Calculated properties

1. W growth on W(110) by thermal ALD, half-cycle A: WOCl4, half-cycle B: (CH3)2NNH2, doses: 10 Pa for 2 s then 100 Pa for 10 s, with 5 s purges: a mean-field microkinetic model on optB88-vdW//rev-vdW-DF2 (worse than guessing on published processes) (remark: this model missed its lab check; no growth of W; that may be false, as this functional puts deposition too far uphill) net per-cycle W growth at 400 °C 0.00 atoms/nm²